## CH<sub>2</sub>CHCHCCH<sub>2</sub> on the (111) surface of molybdenum
RPBE//rev-vdW-DF2 results
remark: the same calculation in rev-vdW-DF2 missed its lab check on binding energies
harmonic Gibbs free energy of adsorption at 10 Pa and 200 °C: -0.76 eV
harmonic Gibbs free energy of adsorption at 10 Pa and 300 °C: -0.46 eV
harmonic Gibbs free energy of adsorption at 10 Pa and 400 °C: -0.16 eV